DFT results

According to PBEsol, the (110) surface of Zr2N2O (space group C2/m) (11.7 Å film) has an E_vac − E_CBM of 3.46 eV.
At the r2SCAN+SOC level, the point defect Ga_i[0] in Pt2GaSi (space group P21/m, monoclinic) (supercell of 32 atoms) shows a DOS within ~0.4 eV of EF of 0.209 states/eV per atom.
At the HSE06 level, a neutral In vacancy (next to 1 Ge and 5 S) in In4GeS3 (space group I4/mmm) (32-atom cell) shows a DOS within ~0.4 eV of EF of 0.177 states/eV per atom.
At the r2SCAN level, the point defect Sb_Nb in CuAu-type NbIr (1-in-16 replacement) shows a lattice parameter a of 2.868 angstrom, a c lattice constant of 3.869 angstrom, an average bond length at the dopant site (12 nearest neighbors) of 2.863 angstrom and a volume change per atom of 0.486 %.
According to PBEsol, Ir7Ga (space group Fm-3m, cubic) has a DOS within ~0.4 eV of EF of 0.838 states/eV per atom.
At the r2SCAN-L level, the point defect Vac_As[0] in Y6As2PS3 (space group P-1, triclinic) (36-atom supercell, elemental reference states) (remark: doubtful: it includes the strain energy of another functional's geometry) shows a formation enthalpy of 3.91 eV.
According to MACE-MPA-0 (machine-learned potential), the point defect Si_N (next to 3 In and 3 Sc) in ScInN2 (space group C2/c, monoclinic) (1-in-16 replacement) has a substitutional energy of 4.37 eV.
At the PBEsol level, the point defect Ni_Pd in BaPdSnSi2 (space group I4mm, tetragonal) (1-in-5 replacement) shows a DOS within ~0.4 eV of EF of 0.342 states/eV per atom.
At the DD-RSH-CAM level, calcium metaborate (space group P1, triclinic) shows a theoretical maximum gap around the Fermi energy of 9.696 eV and a theoretical HOMO-LUMO energy gap ΔEHL of 9.696 eV.
At the HSE06 level, the point defect La_Sr (next to 6 Ba and 8 Sr) in Ba3Sr4 (space group I4/mmm, tetragonal) (1-in-20 replacement) shows a DOS within ~0.4 eV of EF of 1.208 states/eV per atom.
At the r2SCAN level, the (100) surface of CaNi2P4 (space group Fddd) (6.4 Å film) shows a surface energy σ of 0.88 J/m2.
At the r2SCAN level, Cd substituting for Al in ZrRuAl (space group P31m) (1 in 9) shows a lattice parameter a of 7.323 angstrom, a c lattice constant of 3.320 angstrom, an average bond length at the dopant site (4 nearest neighbors) of 2.755 angstrom and a volume change per atom of 0.995 %.
According to r2SCAN, La2PtSe (space group R-3m, rhombohedral) has a DOS within ~0.2 eV of EF of 0.611 states/eV per atom.
At the PBEsol level, the hexagonal LaH3O3 (0001) surface (thickness t = 5.7 Å) shows an ionisation energy of 5.67 eV.
According to HSE06, the point defect Vac_Te[0] (site 2 of 7) in Cd3Zn4Te7 (space group P1, triclinic) (42-atom supercell, elemental reference states) (remark: doubtful: it includes the strain energy of another functional's geometry) has a formation enthalpy of 2.84 eV.
According to r2SCAN+rVV10, the point defect Li_Si (site 2 of 3) in Fe11Si5 (space group Pm-3m, cubic) (1-in-10 replacement) has a DOS within ~0.4 eV of EF of 0.694 states/eV per atom and a maximum atom-resolved spin moment of 2.713 Bohr magnetons.
According to MACE-MPA-0 (machine-learned potential), the (11-20) surface of CoPd3Ni3 (space group R3m) (3.9 Å film) has a surface energy σ of 1.80 J/m2.
According to r2SCAN, the point defect Pb_Al in B2 cobalt aluminide (1-in-16 replacement) has a lattice parameter a of 2.852 angstrom, an average bond length at the dopant site (8 nearest neighbors) of 2.537 angstrom and a volume change per atom of 3.076 %.
According to r2SCAN+D3(BJ), TaMoS3Te (space group Pm, monoclinic) has a lattice parameter a of 5.776 angstrom, a unit-cell parameter b of 3.285 angstrom and a c lattice constant of 13.14 angstrom.
At the r2SCAN+rVV10 level, Au substituting for Cu in Mg6Pd2Cu (space group P-3m1) (1 in 4) shows a substitutional energy of -1.14 eV.
According to HISS, the YbFe2Ge2 (100) surface (space group I4/mmm, tetragonal) (thickness t = 5.8 Å) (remark: doubtful: the result may owe much to the strain of another method's geometry) has a maximum atom-resolved spin moment of 2.775 Bohr magnetons.
According to HSE06, MnPd4Cu2Ni2 (space group Imm2, orthorhombic) has a theoretical energy band gap of 0.00 eV.
At the PBEsol level, the point defect W_Ru in CsCl-type ruthenium aluminide (1-in-32 replacement) shows a DOS within ~0.4 eV of EF of 0.717 states/eV per atom.
According to vdW-DF3-opt2, the AlBiO4 (100) surface (space group Cmmm, orthorhombic) (thickness t = 6.5 Å) (remark: doubtful: it includes the strain energy of another functional's geometry) has a surface energy σ of 1.38 J/m2.